DFT results

| compound | symmetry | case | method | remark | step-edge dipole p$_{step}$ per unit cell along the step (positive if the work function drops) [D] |
|---|---|---|---|---|---|
| Cu | Fm$\bar{3}$m, cubic | [011] step on the (100) surface, obtained from the unreconstructed stepped (3 $\bar{1}$ 1) surface with single-layer steps and 3.8 Å terraces | LDA on rescaled PBEsol geometries | rough, as it depends on the slab's thickness; such dipoles came out smaller than the few measured ones | 0.031 |
| Al | Fm$\bar{3}$m, cubic | [011] step on the (100) surface, obtained from the unreconstructed stepped (5 $\bar{1}$ 1) surface with single-layer steps and 7.1 Å terraces | LDA on rescaled PBEsol geometries | such dipoles came out smaller than the few measured ones | 0.038 |
| ScAl$_3$ | - | open [11$\bar{2}$] step on the (111) surface, L12 structure, unreconstructed, one layer high, from the vicinal (243) surface with terraces 8.6 Å wide, lowest-energy edge termination in PBEsol at midway chemical potentials, whose least coordinated atom is Sc with 6 neighbours, with 0.33 more Sc atoms per period than the crystal and its terraces would have | GGA-PBEsol | such dipoles came out smaller than the few measured ones | 1.394 |
| CoSi$_2$ | - | close-packed ledge of type A, with a fourfold microfacet, on (111)-oriented surfaces, CaF2-type, no reconstruction, vicinal (113) with 5.4 Å wide terraces ending in a complete Si-Co-Si trilayer, step one trilayer high, 2nd-lowest-energy edge (PBEsol, mid-range μ), stoichiometric, minimum edge CN = 5 on Si | r²SCAN+rVV10 on rescaled PBEsol geometries | such dipoles came out smaller than the few measured ones | 0.162 |